amorphous Al3O3N, reaction Al-O + HBr → Al-Br + H-O of one molecule with one Al-O bond, at one 1.84 Å bond picked as typical, with the attacked Al bonded to 4 O and 1 N, and the leaving O to 3 Al at angles of 95° and 122° to the bond, with the molecule beside it, before it reacts by r2SCAN+rVV10 (remark: a learned potential made the glass; other bonds change too) => distance between the attacked Al and the leaving O 1.85 Å, r(Al_attacked–Br_molecule) 2.94 Å, internuclear distance r from the transferred H to the Br of the attacking molecule 1.49 Å, separation between the departing oxygen and the hydrogen being transferred 2.65 Å